Computed values

PBEsol run on Ti2AuNiCu2In2 in P-4m2 finished: elastic constant C33 = 168.4 GPa, elastic constant C44 = 81.98 GPa, Voigt-Reuss-Hill Poisson ratio ν_VRH = 0.361, longitudinal sound velocity v_l (polycrystalline) = 4.618 km/s, polycrystalline shear wave velocity = 2.152 km/s, θ_D from the mean sound velocity = 291.3 K